DFT results

amorphous RuO2 film on Ru(0001) bearing 3.8 OH/nm² (model of the native oxide on Ru), tetrakis(dimethylamido)hafnium adsorbed on a full inhibitor layer of bis(dimethylamino)dimethylsilane (bound by SiMe2(NMe2)2 + H* → SiC4H12N* + C2H7N; 1.9 per nm²), less one molecule per cell,, slab cell with a surface area of 1.57 nm² by transition-state theory on r2SCAN+rVV10 (remark: not checked against measurements; one patch of a glass that a learned potential made; with estimated vibrations) => activation energy of non-dissociative desorption at 250 °C (Arrhenius) 1.89 eV, log10 of the frequency factor for molecular desorption in s⁻¹ at 250 °C 22.2, log10 of the rate coefficient for molecular desorption in s⁻¹ at 150 °C -0.4, log10 of the rate coefficient for molecular desorption in s⁻¹ at 250 °C 3.9, log10 of the rate coefficient for molecular desorption in s⁻¹ at 350 °C 6.9
a-SiO2 with a Si-CH3 coverage of 4.1 nm⁻², reaction RuCp2 → Ru(C5H5)* + C5H5* (opening one of the surface's Si-O bonds; RuCp2 = bis(cyclopentadienyl)ruthenium), cell footprint 1.45 nm², gas pressure set to 10 Pa by transition-state theory on ωB97M-V//r2SCAN+rVV10 (remark: r2SCAN+rVV10 missed its lab check on sticking probabilities; may include the release of crowding strain; one patch of a glass that a learned potential made; the product can fall back, so it assumes a further step that takes 1 s; the saddle may be that of another motion; the slab may have a lower form) => log10 of net reaction events per site per second at 150 °C, disregarding competing reactions -58.0, log10 of net reaction events per site per second at 250 °C, disregarding competing reactions -49.4, log10 of net reaction events per site per second at 350 °C, disregarding competing reactions -43.5, log10 of net reaction events per site per second at 450 °C, disregarding competing reactions -39.2
clean W(110), bis(diethylamino)silane adsorbed on a full inhibitor layer of aniline (bound by aniline → C6H6N* + ½ H2; 2.7 per nm²), cell footprint 1.48 nm², gas pressure set to 10 Pa by transition-state theory on optB88-vdW//r2SCAN+rVV10 (remark: not checked against measurements; with estimated vibrations) => log10 of the equilibrium site occupancy (fraction of sites) by the intact molecule at 250 °C, neglecting reactions -5.8
amorphous MoO3 surface bearing 4.1 OH groups per square nanometer, a model of the native oxide on Mo metal, reaction [C4H12NSi]* + Ru(tmm)(CO)3 → [C4H12NSi]Ru(tmm)(CO)2* + CO (Ru(tmm)(CO)3 = tricarbonyl(trimethylenemethane)ruthenium) at a full inhibitor layer of bis(dimethylamino)dimethylsilane (bound by SiMe2(NMe2)2 + H* → SiC4H12N* + C2H7N; 2.0 per nm²), slab cell with a surface area of 1.46 nm² by r2SCAN+rVV10 (remark: not checked against measurements; one patch of a glass that a learned potential made) => final-state energy with products adsorbed, relative to reactants at infinite separation 0.46 eV, reaction energy from the separated reactants to the separated products 0.66 eV
Mo(cht)(CO)3-dosed a-TiO2, 4.1 OH/nm², i.e. O-H* + Mo(cht)(CO)3 → O-Mo(CO)3(cht·H)*, reaction Mo(CO)3(cht·H)* + H2 → MoH(CO)3(cht·H)* + H* (with that H on an atom that held the fragment), slab cell with a surface area of 1.46 nm² by ωB97M-V//r2SCAN+rVV10 (remark: not checked against measurements; a higher saddle may lie on the way; one patch of a glass that a learned potential made) => ΔE‡ (from the adsorbed state) 1.37 eV, ΔE‡ relative to the separated reactants 1.22 eV
clean TiN(100), reaction AlH3(NMe3) → AlH3* + NMe3* (AlH3(NMe3) = trihydrido(trimethylamine)aluminium) at a full inhibitor layer of butanethiol (bound by BuSH → C4H9S* + ½ H2; 5.6 per nm²), cell footprint 1.78 nm², gas pressure set to 10 Pa by transition-state theory on r2SCAN+rVV10 (remark: not checked against measurements; from a constrained structure, not a true saddle; the final products' energy is unknown; the inhibitors move aside, over an unknown barrier; the reference layer relaxed to a lower form; with estimated vibrations) => log10 of net reaction events per site per second at 150 °C, disregarding competing reactions -50.8, log10 of net reaction events per site per second at 250 °C, disregarding competing reactions -41.1, log10 of net reaction events per site per second at 350 °C, disregarding competing reactions -34.4
clean Ru(0001), reaction [C2H3O2]* + Ru(acac)3 → acac* + [C2H3O2]Ru(acac)2* (Ru(acac)3 = tris(acetylacetonato)ruthenium) at a full inhibitor layer of acetic acid (bound by AcOH → C2H3O2* + ½ H2; 7.6 per nm²), cell footprint 1.57 nm², gas pressure set to 10 Pa by transition-state theory on optB88-vdW//r2SCAN+rVV10 (remark: not checked against measurements; a structure isn't fully relaxed; a surface atom is drawn up, over an unknown barrier; from a constrained structure, not a true saddle; the final products' energy is unknown; with estimated vibrations) => log10 of net reaction events per site per second at 150 °C, disregarding competing reactions -65.5, log10 of net reaction events per site per second at 250 °C, disregarding competing reactions -54.4, log10 of net reaction events per site per second at 350 °C, disregarding competing reactions -46.8
clean Pt(111), reaction Hf(NMe2)4 → C8H23HfN4* + H* (by C-H scission; Hf(NMe2)4 = tetrakis(dimethylamido)hafnium) at a full inhibitor layer of butanal (bound by butanal → C4H7O* + ½ H2; 5.4 per nm²), cell footprint 1.67 nm², gas pressure set to 10 Pa by transition-state theory on rev-vdW-DF2//r2SCAN+rVV10 (remark: not checked against measurements; a product has no bond to the surface, and might desorb; an unconfirmed saddle; the inhibitors move aside, over an unknown barrier; the reference layer relaxed to a lower form; with estimated vibrations) => log10 of the reverse rate constant in s⁻¹ at 250 °C 7.4
clean Ir(111), reaction Hf(NMe2)4 → C8H23HfN4* + H* (by C-H scission; Hf(NMe2)4 = tetrakis(dimethylamido)hafnium) at a full inhibitor layer of aniline (bound by aniline → aniline*; 1.3 per nm²), slab cell with a surface area of 1.59 nm² by r2SCAN+rVV10 (remark: an unconfirmed saddle) => q_Bader of the reacting Ir atom at the transition state 0.00 e, q_Bader of the reacting C atom at the transition state 0.38 e, q_Bader of the reacting H atom at the transition state 0.01 e
hydroxylated monoclinic HfO2(-111), with 2.3 terminal OH and 2.3 bridging OH per nm², HfCl4 adsorbed on a full inhibitor layer of (dimethylamino)trimethylsilane (bound by SiMe3(NMe2) + H* → SiC3H9* + C2H7N; 3.1 per nm²), less one molecule per cell,, 1.31 nm² cell by transition-state theory on ωB97M-V//r2SCAN+rVV10 (remark: not checked against measurements; the reference layer relaxed to a lower form; with estimated vibrations) => activation energy of non-dissociative desorption at 250 °C (Arrhenius) 2.68 eV, log10 of the rate coefficient for molecular desorption in s⁻¹ at 150 °C -13.0, log10 of the rate coefficient for molecular desorption in s⁻¹ at 250 °C -6.9, log10 of the rate coefficient for molecular desorption in s⁻¹ at 350 °C -2.7
Si(100)-(2×1) with one Si–OH and one Si–H per dimer and all Si–OH sites along the same edge of the row, reaction O-H* + Hf(NEtMe)4 → O-Hf(NEtMe)3* + HNEtMe (Hf(NEtMe)4 = tetrakis(ethylmethylamido)hafnium), cell footprint 1.18 nm², gas pressure set to 10 Pa by transition-state theory on HSE06-D3(BJ)//r2SCAN+rVV10 (remark: not checked against measurements; an upper limit) => EA (Arrhenius) for volatile product desorption at 250 °C 0.66 eV, decadic logarithm of the rate constant for release of the gaseous product from the surface in s⁻¹ at 250 °C 13.0
amorphous Al2O3 with 7.2 OH/nm², reaction C8H17S* + H2 → OctSH + H* at a full inhibitor layer of 1-octanethiol (bound by OctSH + OH* → C8H17S* + H2O; 4.5 per nm²), cell footprint 1.11 nm², gas pressure set to 10 Pa by transition-state theory on rev-vdW-DF2//r2SCAN+rVV10 (remark: r2SCAN+rVV10 missed its lab check on layers' densities and losses; one patch of a glass that a learned potential made; the slab has a lower form) => Arrhenius activation energy of the reaction from the adsorbed state at 250 °C 1.37 eV, log10 of the surface reaction rate constant relative to the adsorbed state, k in s⁻¹, T = 250 °C -1.7, log10 of the reverse rate constant in s⁻¹ at 250 °C 6.4, EA (Arrhenius) for volatile product desorption at 250 °C 0.83 eV, decadic logarithm of the rate constant for release of the gaseous product from the surface in s⁻¹ at 250 °C 11.3, log10 of the reactive sticking probability at 250 °C -16.2
clean Cu(111), bis(ethylbenzene)molybdenum adsorbed, cell footprint 1.48 nm², gas pressure set to 10 Pa by transition-state theory on rev-vdW-DF2//r2SCAN+rVV10 (remark: this method missed its lab check on desorption; a structure isn't fully relaxed; crowded by its periodic images; the adsorbed molecule is an ion) => log10 of the equilibrium site occupancy (fraction of sites) by the intact molecule at 250 °C, neglecting reactions -1.5
AlN(0001), with NH2 on three in four of the top Al atoms and NH3 on the rest, carrying the product of N-H* + Ru(acac)3 → N-Ru(acac)2* + Hacac, H2 adsorbed, cell footprint 1.00 nm², gas pressure set to 10 Pa by transition-state theory on HSE06-D3(BJ)//r2SCAN+rVV10 (remark: not checked against measurements; the polar slab has an unscreened field; the precursor's own reaction is doubtful) => log10 of the equilibrium site occupancy (fraction of sites) by the intact molecule at 250 °C, neglecting reactions -8.0
a-Ta2O5 at 4.7 OH nm⁻² with surface-bound O-Mo(PhEt)(PhEt·H)* from the bis(ethylbenzene)molybdenum + O-H* step that moves H onto a PhEt ring, reaction Mo(PhEt)(PhEt·H)* + H2 → MoH(PhEt)* + PhEt·H2, slab cell with a surface area of 1.27 nm² by HSE06-D3(BJ)//r2SCAN+rVV10 (remark: not checked against measurements; one patch of a glass that a learned potential made; the precursor's own reaction is doubtful; the reference surface isn't in its lowest form; the slab has a lower form; the surface rearranged as it relaxed) => final-state energy with products adsorbed, relative to reactants at infinite separation 0.06 eV, reaction energy from the separated reactants to the separated products 0.20 eV, energy of desorption of the volatile product 0.15 eV
Si0.5Ge0.5(100)-(2×1):H (1 H per dimer atom), reaction Si-H* + MoF6 → Si-MoF5* + HF, cell footprint 1.22 nm², gas pressure set to 10 Pa by transition-state theory on HSE06-D3(BJ)//r2SCAN+rVV10 (remark: r2SCAN+rVV10 missed its lab check on sticking probabilities; a higher saddle may lie on the way; a structure isn't fully relaxed; an electron probably moves on adsorption; its electronic state is in doubt; one random arrangement of the alloy; with estimated vibrations) => log10 of the surface reaction rate constant relative to the adsorbed state, k in s⁻¹, T = 250 °C 5.8
Cu2O(100) with 5.6 bridging OH per nm² (a model of copper's native oxide), carrying the product of O-H* + WCl5 → O-WCl4* + HCl, reaction WCl4* + H2 → WHCl3* + HCl, cell footprint 1.43 nm², gas pressure set to 10 Pa by transition-state theory on r2SCAN+rVV10 (remark: not checked against measurements) => log10 of net reaction events per site per second at 150 °C, disregarding competing reactions -9.8, log10 of net reaction events per site per second at 250 °C, disregarding competing reactions -6.9, log10 of net reaction events per site per second at 350 °C, disregarding competing reactions -5.0, log10 of net reaction events per site per second at 450 °C, disregarding competing reactions -3.7
bare C54-TiSi2(001), reaction C2H5O* → C2H4O + H* at a full inhibitor layer of ethanol (bound by EtOH → C2H5O* + H*; 5.1 per nm²), 1.57 nm² cell by rev-vdW-DF2//r2SCAN+rVV10 (remark: r2SCAN+rVV10 missed its lab check on layers' densities and losses; the slab has a lower form) => reaction energy excluding product desorption 1.50 eV, energy of reaction to the separated products 2.24 eV, energy of desorption of the volatile product 0.75 eV
β-Si3N4(0001) with 6.0 OH and 6.0 NH per nm², carrying the product of O-H* + Mo(C6H6)2 → O-Mo(C6H6)(C6H6·H)*, reaction Mo(C6H6)(C6H6·H)* + H2 → MoH(C6H6)(C6H6·H)* + H* (with that H on an atom that held the fragment), cell footprint 1.50 nm², gas pressure set to 10 Pa by transition-state theory on r2SCAN+rVV10 (remark: not checked against measurements; a higher saddle may lie on the way; a lower path may exist; the slab has a lower form; with estimated vibrations) => lg(A/s⁻¹) for the forward reaction of the adsorbed reactant, T = 250 °C 11.0, log10 of the surface reaction rate constant relative to the adsorbed state, k in s⁻¹, T = 250 °C 1.3
clean Mo(110), reaction MoF6 → MoF4* + F* + F* at a full inhibitor layer of butylphosphonic acid (bound by BuPO3H2 → PC4H10O3* + ½ H2; 5.9 per nm²), cell footprint 1.54 nm², gas pressure set to 10 Pa by transition-state theory on rev-vdW-DF2//r2SCAN+rVV10 (remark: not checked against measurements; a higher saddle may lie on the way; an inhibitor lifts off the surface, over an unknown barrier; each molecule is taken to wait as the bound ion; from a constrained structure, not a true saddle; includes a rearrangement of the surface; the adsorbed precursor is ionized, so this holds only at about one per cell; the inhibitors move aside, over an unknown barrier; the top may be a constrained point on the way into the layer; with estimated vibrations) => Arrhenius activation energy of the reaction from the adsorbed state at 400 °C 3.42 eV, log10 of the surface reaction rate constant relative to the adsorbed state, k in s⁻¹, T = 400 °C -13.3, log10 of the forward rate per site in s⁻¹ at 400 °C, ignoring the reverse reaction -15.8
amorphous WO3 with 4.1 OH per nm² (a model of tungsten's native oxide), reaction O-H* + MoCl5 → O-MoCl4* + HCl at a full inhibitor layer of ethanol (bound by EtOH + OH* → C2H5O* + H2O; 3.4 per nm²), less one molecule per cell,, 1.46 nm² cell by HSE06-D3(BJ)//r2SCAN+rVV10 (remark: not checked against measurements; one patch of a glass that a learned potential made) => reaction energy from the separated reactants to the separated products 0.56 eV
NiSi(010) without adsorbates, in the Pnma convention that takes b as the shortest axis, reaction Ru(EtCp)2 → C14H17Ru* + H* (by C-H scission; Ru(EtCp)2 = bis(ethylcyclopentadienyl)ruthenium), cell footprint 1.13 nm², gas pressure set to 10 Pa by transition-state theory on rev-vdW-DF2//r2SCAN+rVV10 (remark: this method missed its lab check on sticking probabilities; a higher saddle may lie on the way; crowded by its periodic images; the adsorbed molecule has a nearly broken bond; the slab has a lower form; with estimated vibrations) => log10 of the surface reaction rate constant relative to the adsorbed state, k in s⁻¹, T = 250 °C 4.9
clean NiAl(110), reaction Ru(EtCp)2 → C14H17Ru* + H* (by C-H scission; Ru(EtCp)2 = bis(ethylcyclopentadienyl)ruthenium), slab cell with a surface area of 0.92 nm² by r2SCAN+rVV10 (remark: not checked against measurements) => final-state energy with products adsorbed, relative to reactants at infinite separation -0.47 eV